Computed values

Task: estimate the HSE06 result for TaNbCo (space group P4/mbm) (1 + 1 superlattice).
Answer: N(E) within ~0.4 eV of EF 0.662 states/eV per atom

Q: What does PBEsol give for tetragonal dimolybdenum boride (space group #140)?
A: The N(E) within ~0.4 eV of EF is 0.645 states/eV per atom.

Q: What does LDA give for Cr2Co2SiGe (space group #187) (SL with (m, n) = (1, 1))?
A: The N(E) within ~0.4 eV of EF is 1.225 states/eV per atom, the spin polarisation near the Fermi level is 18.20 % and the maximum site-projected spin moment is 0.823 μB.

Task: estimate the HSE06 result for ditungsten boride (space group #140).
Answer: N(E) within ~0.4 eV of EF 0.414 states/eV per atom

Task: estimate the TPSS result for Y3PSb2 (space group #139).
Answer: N(E) within ~0.4 eV of EF 0.150 states/eV per atom

Task: estimate the SOGGA result for Zr2Co (space group I4/mmm).
Answer: N(E) within ~0.4 eV of EF 1.176 states/eV per atom, spin polarisation near the Fermi level -10.31 % and maximum site-projected spin moment 0.803 μB

Q: What does WC give for TiRhNi4 (space group #216)?
A: The N(E) within ~0.4 eV of EF is 1.440 states/eV per atom.

Q: What does r2SCAN+D4 give for InAu2Sb (space group #38)?
A: The N(E) within ~0.4 eV of EF is 0.367 states/eV per atom.

Task: estimate the PBEsol result for Ti2Ni3 (space group #63).
Answer: N(E) within ~0.4 eV of EF 0.801 states/eV per atom

Task: estimate the r²SCAN result for HfZrInN (space group #13) (SL with (m, n) = (2, 2)).
Answer: N(E) within ~0.4 eV of EF 0.383 states/eV per atom

Task: estimate the MGGAC result for IrGe (space group #62).
Answer: N(E) within ~0.4 eV of EF 0.469 states/eV per atom

Q: What does PBEsol give for ordered Cr5Sn0.5Ge0.5 (space group #65) (SL with (m, n) = (1, 1))?
A: The N(E) within ~0.4 eV of EF is 0.720 states/eV per atom.

Q: What does r2SCAN+SOC give for Ag2In (space group #63)?
A: The N(E) within ~0.4 eV of EF is 0.265 states/eV per atom.

Q: What does PBEsol give for VPd2Pt2 (space group P4/m) (1 + 1 superlattice)?
A: The N(E) within ~0.4 eV of EF is 1.119 states/eV per atom.

Task: estimate the r²SCAN result for Hf2Zr2CuZnGa2 (space group #166) (SL with (m, n) = (2, 2)).
Answer: N(E) within ~0.4 eV of EF 0.588 states/eV per atom

Q: What does LAK give for C49-titanium disilicide?
A: The N(E) within ~0.4 eV of EF is 0.258 states/eV per atom.

Task: estimate the HISS result for Hf4ZrTiN2 (space group Cmmm) (1 + 1 superlattice).
Answer: N(E) within ~0.4 eV of EF 0.381 states/eV per atom

Task: estimate the HSE06+D3(BJ) result for TaNbSe2S2 (space group #8) (SL with (m, n) = (1, 1)).
Answer: N(E) within ~0.4 eV of EF 0.388 states/eV per atom

Q: What does LDA give for CuAl2Ru2 (space group P4/m) (1 + 1 superlattice)?
A: The N(E) within ~0.4 eV of EF is 0.656 states/eV per atom.

Q: What does r2SCAN+rVV10 give for MoNi3Cu2Pd2 (space group #6) (SL with (m, n) = (2, 2))?
A: The N(E) within ~0.4 eV of EF is 0.923 states/eV per atom.

Q: What does OFR2 give for BaCoRhAs2 (space group I-4m2)?
A: The N(E) within ~0.4 eV of EF is 0.778 states/eV per atom.

Q: What does HSEsol give for TiMgGa (space group #194)?
A: The N(E) within ~0.4 eV of EF is 0.371 states/eV per atom.

Task: estimate the r²SCAN result for PdNi2 (space group #164).
Answer: N(E) within ~0.4 eV of EF 1.219 states/eV per atom, spin polarisation near the Fermi level -75.45 % and maximum site-projected spin moment 0.861 μB

Task: estimate the PBEsol+SOC result for MnFeW2P4 (space group P-3m1) (1 + 1 superlattice).
Answer: N(E) within ~0.4 eV of EF 0.608 states/eV per atom, maximum site-projected spin moment 1.645 μB and largest absolute orbital contribution to an atom's magnetic moment 0.025 μB